{"compound": "O3 Pb1 Zr1", "space_group": "Imma", "method": "r2SCAN", "remark": "has imaginary modes", "electronic part of the relative permittivity (ε_el)": 5.92, "optical refractive index": 2.43, "birefringence magnitude": 0.019, "below-gap reflectance": 0.174, "electronic polarizability α_e [Å³ per formula unit]": 10.5, "maximum polar LO phonon wavenumber [cm-1]": 646, "experiment": "O3 Pb1 Zr1 (Pbam): electronic permittivity = 4.8, refractive index = 2.2 (at 589 nm, greatest principal value)"}